Task: estimate the PBEsol result for As3 Cs4 P1 Si2 [Cm].
Answer: volume 34.0 Å³/atom

Q: What does PBEsol+D3(BJ) give for ordered Mg0.75Zn0.25O [Pmm2]?
A: The calculated smallest direct gap is 2.852 eV.

Q: What does rVV10 give for GeF4 (germanium(IV) fluoride) [I-43m]?
A: The calculated smallest direct gap is 5.164 eV.

Task: estimate the HSE06 result for Cd1 S4 Te2 Zn5 [P3m1] (cell parameters taken from MgZn5S4Te2).
Answer: calculated smallest direct gap 0.490 eV

Q: What does SevenNet-0 (machine-learned potential) give for Br4 Cs1 O1 Ta1 [C2]?
A: The volume is 33.0 Å³/atom.

Q: What does HSE06 give for I4 In1 Na1 Rb2 [P2/m]?
A: The calculated band gap is 3.47 eV.

Task: estimate the DD-r²SCANH result for Mn1 O6 Sn1 Sr2 [I4/m].
Answer: calculated band gap 2.36 eV

Q: What does SevenNet-l3i5 (machine-learned potential) give for CaTa2O6 (calcium metatantalate) [C2/m] (remark: without LO-TO splitting)?
A: The top optical phonon is 824 cm-1.

Task: estimate the PET-MAD-S 1.6 (machine-learned potential) result for ScCuPb [F-43m] (on the lattice of ScAuPb).
Answer: lowest optical phonon at the zone centre (negative if imaginary) 123.3 cm⁻¹

Task: estimate the PET-OMat-S+D3(BJ) (machine-learned potential) result for ZrSn2S5Se [P3m1] (-0.8% biaxial strain in the (0001) plane) (remark: without LO-TO splitting).
Answer: top optical phonon 356 cm-1

Task: estimate the AM05 result for In2Ga4AlN7 [Imm2].
Answer: calculated band gap 0.87 eV

Task: estimate the r2SCAN result for Au1 Na4 P2 Rb1 [R-3m].
Answer: volume 25.7 Å³/atom